Hf0.5Zr0.5O2:(Al,Ta) in the polar Pca2₁ phase, on 12.5% and 12.5% of cation sites respectively, stress-free, single Hf12Zr12Al4Ta4O64 special quasirandom structure, lowest-barrier path found without constraints for polarization reversal in 32 formula units; r2SCAN (remark: not checked against measurements; the saddle is unconfirmed); activation barrier for ferroelectric switching: 6.9 meV per formula unit
polar orthorhombic Hf0.5Zr0.5O2 with Ti substituting for 6.25% of the cations, film orientation (001), biaxial strain -2%, one Hf15Zr15Ti2O64 SQS, switching path: uniform, via tetragonal; PBEsol (remark: not checked against measurements); activation barrier for ferroelectric switching: 61.7 meV per formula unit; energy difference between the reversed and initial states at fixed dopant positions: 2.3 meV per formula unit; c-axis spontaneous polarization, half the polarization change on switching: 61.9 μC/cm²
orthorhombic Pca2_1 ZrO2:Al (6.25% of cation sites) with compensating vacancies on 1.56% and additional uncompensated vacancies on 1.56% of the O sites, zero stress, single Zr30Al2O62 SQS cell, homogeneous polarization switching with polar and spacer layers interchanged; HSE06 on r²SCAN+rVV10 geometries (remark: not checked against measurements); activation barrier for ferroelectric switching: 44.6 meV per formula unit
polar Pca2₁ HfO2 containing Mg on 3.12% of cation sites together with compensating O-site vacancies on 1.56% of O sites, Hf31MgO63 SQS (one configuration), (111) film strained biaxially by 0%, collective polarization reversal with role reversal of polar and spacer layers; r²SCAN+rVV10 (remark: not checked against measurements; another path to the same state is lower); activation barrier for ferroelectric switching: 87.9 meV per formula unit
polar Pca2₁ ZrO2 containing Ba on 3.12% of cation sites together with compensating O-site vacancies on 1.56% of O sites, Zr31BaO63 SQS (one configuration), (111) film strained biaxially by 0%, collective polarization reversal with role reversal of polar and spacer layers; r2SCAN (remark: not checked against measurements); activation barrier for ferroelectric switching: 50.9 meV per formula unit; energy difference between the reversed and initial states at fixed dopant positions: 27.3 meV per formula unit; c-axis spontaneous polarization, half the polarization change on switching: 46.6 μC/cm²
polar orthorhombic (Pca21) HfO2 with Y on 6.25% of the cation sites, compensating vacancies on 1.56% of the O sites and uncompensated vacancies on 3.12% of the O sites, stress-free, one quasi-random Hf30Y2O61 cell, uniform polarization reversal with oxygen crossing the cation planes, through Pbcm; r²SCAN+rVV10 (remark: not checked against measurements; an electronic state is unsure); activation barrier for ferroelectric switching: 158.8 meV per formula unit; energy difference between the reversed and initial states at fixed dopant positions: 19.8 meV per formula unit; c-axis spontaneous polarization, half the polarization change on switching: 66.3 μC/cm²
polar Pca2₁ ZrO2 containing Lu on 6.25% of cation sites together with compensating O-site vacancies on 1.56% of O sites, stress-free, single Zr30Lu2O63 special quasirandom structure, lowest-barrier path found without constraints for polarization reversal in 32 formula units; PBEsol (remark: not checked against measurements); activation barrier for ferroelectric switching: 26.9 meV per formula unit
wurtzite GaN with 33.3% Mg and 16.7% Nb on the cation sublattice, fully relaxed, one Ga24Mg16Nb8N48 SQS, uniform switching through the layered hexagonal (P6_3/mmc) structure; LDA (remark: not checked against measurements); activation barrier for ferroelectric switching: 95.7 meV per formula unit; energy difference between the reversed and initial states at fixed dopant positions: -8.0 meV per formula unit; c-axis spontaneous polarization, half the polarization change on switching: 119.1 μC/cm²
polar Pca2₁ HfO2 containing Ca on 3.12% of cation sites together with compensating O-site vacancies on 1.56% of O sites, (111) film, -1% biaxial strain, Hf31CaO63 SQS cell, homogeneous polarization switching via Pbcm with O crossing the cation planes; r2SCAN (remark: not checked against measurements); activation barrier for ferroelectric switching: 172.7 meV per formula unit; energy difference between the reversed and initial states at fixed dopant positions: 0.3 meV per formula unit; c-axis spontaneous polarization, half the polarization change on switching: 66.7 μC/cm²
wurtzite GaN with 8.33% Ca and 8.33% Zr on the cation sublattice, fully relaxed, one Ga40Ca4Zr4N48 SQS, uniform switching through the layered hexagonal (P6_3/mmc) structure; LDA (remark: not checked against measurements); activation barrier for ferroelectric switching: 324.8 meV per formula unit; energy difference between the reversed and initial states at fixed dopant positions: 12.9 meV per formula unit; c-axis spontaneous polarization, half the polarization change on switching: 125.1 μC/cm²
lutetium-doped wurtzite AlN (33.3% of cation sites), Al32Lu16N48 SQS (one configuration), (0001) film strained biaxially by -1%, homogeneous +P to -P or reverse switching through the layered hexagonal structure; HSE06 on r²SCAN+rVV10 geometries (remark: not checked against measurements); activation barrier for ferroelectric switching: 397.7 meV per formula unit
wurtzite Al0.75Sc0.25N with Mg on 6.25% of the cation sites and compensating vacancies on 2.08% of the N sites, stress-free, one quasi-random Al33Sc12Mg3N47 cell, lowest unconstrained path found for polarization reversal in 48 formula units; PBEsol (remark: not checked against measurements); activation barrier for ferroelectric switching: 60.1 meV per formula unit
wurtzite Al0.67Sc0.33N in which Mg replaces 12.5% of the cations and 4.17% of the N sites are left vacant for charge compensation, fully relaxed, one Al26Sc16Mg6N46 SQS, uniform switching through the layered hexagonal (P6_3/mmc) structure; r²SCAN+rVV10 (remark: not checked against measurements; probably an upper bound); activation barrier for ferroelectric switching: 23.2 meV per formula unit
wurtzite AlN with Lu on 8.33% of the cation sites, stress-free, one quasi-random Al44Lu4N48 cell, uniform polarization reversal through the layered hexagonal structure; LDA (remark: not checked against measurements); activation barrier for ferroelectric switching: 168.4 meV per formula unit; energy difference between the reversed and initial states at fixed dopant positions: 0.2 meV per formula unit; c-axis spontaneous polarization, half the polarization change on switching: 129.1 μC/cm²
gadolinium-doped wurtzite Al0.67Sc0.33N (12.5% of cation sites), stress-free, single Al26Sc16Gd6N48 special quasirandom structure, lowest-barrier path found without constraints for polarization reversal in 48 formula units; HSE06 on r²SCAN+rVV10 geometries (remark: not checked against measurements); activation barrier for ferroelectric switching: 51.8 meV per formula unit
wurtzite GaN with 25% Ca and 25% Zr on the cation sublattice, fully relaxed, one Ga24Ca12Zr12N48 SQS, uniform switching through the layered hexagonal (P6_3/mmc) structure; r²SCAN+rVV10 (remark: not checked against measurements); activation barrier for ferroelectric switching: 126.1 meV per formula unit; energy difference between the reversed and initial states at fixed dopant positions: -4.3 meV per formula unit; c-axis spontaneous polarization, half the polarization change on switching: 95.3 μC/cm²
Hf0.5Zr0.5O2:(Ca,W) in the polar Pca2₁ phase, on 6.25% and 6.25% of cation sites respectively, 0 GPa, one Hf14Zr14Ca2W2O64 quasirandom supercell, spatially uniform +P to −P switching, tetragonal pathway; r2SCAN (remark: not checked against measurements); activation barrier for ferroelectric switching: 30.3 meV per formula unit; energy difference between the reversed and initial states at fixed dopant positions: -9.4 meV per formula unit; c-axis spontaneous polarization, half the polarization change on switching: 50.2 μC/cm²
polar orthorhombic (Pca21) ZrO2 with Ge on 6.25% of the cation sites, (111) film at 0% biaxial strain, one quasi-random Zr30Ge2O64 cell, uniform polarization reversal through the tetragonal structure; r²SCAN+rVV10 (remark: not checked against measurements); activation barrier for ferroelectric switching: 19.2 meV per formula unit; energy difference between the reversed and initial states at fixed dopant positions: 10.2 meV per formula unit; c-axis spontaneous polarization, half the polarization change on switching: 43.6 μC/cm²; projection of the spontaneous electric polarisation onto the film normal: 25.5 μC/cm²
polar Pca2₁ HfO2 containing Sr on 3.12% of cation sites together with compensating O-site vacancies on 1.56% of O sites, (001) film, 0% biaxial strain, Hf31SrO63 SQS cell, homogeneous polarization switching via Pbcm with O crossing the cation planes; r²SCAN+rVV10 (remark: not checked against measurements); activation barrier for ferroelectric switching: 163.1 meV per formula unit; energy difference between the reversed and initial states at fixed dopant positions: -0.1 meV per formula unit; c-axis spontaneous polarization, half the polarization change on switching: 65.8 μC/cm²
ZrO2:(Lu,Nb) in the polar Pca2₁ phase, on 6.25% and 6.25% of cation sites respectively, 0 GPa, one Zr28Lu2Nb2O64 quasirandom supercell, spatially uniform +P to −P switching, tetragonal pathway; r²SCAN+rVV10 (remark: not checked against measurements); activation barrier for ferroelectric switching: 35.8 meV per formula unit; energy difference between the reversed and initial states at fixed dopant positions: -2.2 meV per formula unit; c-axis spontaneous polarization, half the polarization change on switching: 53.7 μC/cm²
polar Pca2₁ ZrO2 containing Nd on 6.25% of cation sites together with compensating O-site vacancies on 1.56% of O sites, stress-free, single Zr30Nd2O63 special quasirandom structure, lowest-barrier path found without constraints for polarization reversal in 32 formula units; PBEsol (remark: not checked against measurements); activation barrier for ferroelectric switching: 27.2 meV per formula unit
polar Pca21 HfO2 containing 6.25 Al atoms per 100 cation sites and 1.56 compensating vacancies per 100 O sites (dopants successively filling adjacent cation sheets normal to [001]), uniform switching with interconversion of polar and spacer layers, Hf30Al2O63 supercell, no external stress; r2SCAN (remark: not checked against measurements; another path to the same state is lower); activation barrier for ferroelectric switching: 53.2 meV per formula unit
polar orthorhombic (Pca21) ZrO2 with Y on 6.25% of the cation sites and Nb on 6.25% of the cation sites, stress-free, one quasi-random Zr28Y2Nb2O64 cell, uniform polarization reversal through the tetragonal structure; r2SCAN (remark: not checked against measurements; probably an upper bound); activation barrier for ferroelectric switching: 29.2 meV per formula unit
scandium-doped wurtzite GaN (33.3% of cation sites), Ga32Sc16N48 SQS (one configuration), (0001) film strained biaxially by +3%, homogeneous +P to -P or reverse switching through the layered hexagonal structure; HSE06 on r²SCAN+rVV10 geometries (remark: not checked against measurements); activation barrier for ferroelectric switching: 186.2 meV per formula unit
polar orthorhombic (Pca21) HfO2 with Ce on 6.25% of the cation sites, with the dopants filling adjacent cation planes in turn, normal to the polar phase's b axis, stress-free, Hf30Ce2O64 cell, lowest unconstrained path found for polarization reversal in 32 formula units; r²SCAN+rVV10 (remark: not checked against measurements); activation barrier for ferroelectric switching: 61.6 meV per formula unit
Hf0.75Zr0.25O2 (Pca2₁), stress-free, single Hf24Zr8O64 special quasirandom structure, lowest-barrier path found without constraints for polarization reversal in 32 formula units; LDA (remark: not checked against measurements); activation barrier for ferroelectric switching: 57.7 meV per formula unit
polar orthorhombic ZrO2 with Ti substituting for 6.25% of the cations, (001) film, -3% biaxial strain, Zr30Ti2O64 SQS cell, homogeneous polarization switching via Pbcm with O crossing the cation planes; r2SCAN (remark: not checked against measurements); activation barrier for ferroelectric switching: 91.7 meV per formula unit; energy difference between the reversed and initial states at fixed dopant positions: 0.1 meV per formula unit; c-axis spontaneous polarization, half the polarization change on switching: 63.9 μC/cm²
wurtzite GaN, (0001) film at +3% biaxial strain, lowest unconstrained path found for polarization reversal in 48 formula units; HSE06 on r²SCAN+rVV10 geometries (remark: not checked against measurements); activation barrier for ferroelectric switching: 101.6 meV per formula unit
polar Pca2₁ Hf0.5Zr0.5O2 containing Gd on 6.25% of cation sites together with compensating O-site vacancies on 1.56% of O sites, Hf15Zr15Gd2O63 SQS (one configuration), (111) film strained biaxially by -3%, collective polarization reversal with role reversal of polar and spacer layers; r2SCAN (remark: not checked against measurements); activation barrier for ferroelectric switching: 34.7 meV per formula unit; energy difference between the reversed and initial states at fixed dopant positions: 22.1 meV per formula unit; c-axis spontaneous polarization, half the polarization change on switching: 51.2 μC/cm²
Hf0.5Zr0.5O2 (Pca2₁), Hf16Zr16O64 SQS (one configuration), (111) film strained biaxially by +1%, collective polarization reversal with role reversal of polar and spacer layers; r²SCAN+rVV10 (remark: not checked against measurements; another path to the same state is lower); activation barrier for ferroelectric switching: 86.4 meV per formula unit
polar orthorhombic ZrO2 with C substituting for 6.25% of the cations, stress-free, single Zr30C2O64 special quasirandom structure, lowest-barrier path found without constraints for polarization reversal in 32 formula units; r2SCAN (remark: not checked against measurements); activation barrier for ferroelectric switching: 45.5 meV per formula unit
lutetium-doped wurtzite AlN (41.7% of cation sites), fully relaxed, one Al28Lu20N48 SQS, uniform switching through the layered hexagonal (P6_3/mmc) structure; HSE06 on r²SCAN+rVV10 geometries (remark: not checked against measurements); activation barrier for ferroelectric switching: 130.2 meV per formula unit